First-principles data

VIr3(0001) surface [P63/mmc, #194], 6.5 Å thin film | BLYP (remark: doubtful: it includes the strain energy of another functional's geometry) | γ_surf 2.10 J/m^2
Ba2Au2Sn [Immm], (100) surface, 4.8 Å film | r2SCAN | γ_surf 0.54 J/m^2
SrAgZnSi2(100) surface [I-4m2, #119], 6.4 Å thin film | HSE06 (remark: doubtful: it includes the strain energy of another functional's geometry) | γ_surf 1.04 J/m^2
Sc2Pt4AlGe(010) surface [Amm2, #38], 7.0 Å thin film | HSE06 (remark: doubtful: it includes the strain energy of another functional's geometry) | γ_surf 1.76 J/m^2
ordered MgS0.5Te0.5(110) surface [I-42d, #122], 4.3 Å thin film | MS1 | γ_surf 0.37 J/m^2
InGaPSb [Pmm2], (100) surface, 6.3 Å film | r²SCAN+rVV10 | γ_surf 0.66 J/m^2
Sr2AlO4(001) surface [I4/mmm, #139], 12.4 Å thin film | MACE-MPA-0 (machine-learned potential) | γ_surf 0.63 J/m^2
SrIrCoSi2(100) surface [I-4m2, #119], 6.0 Å thin film | PBEsol | γ_surf 1.72 J/m^2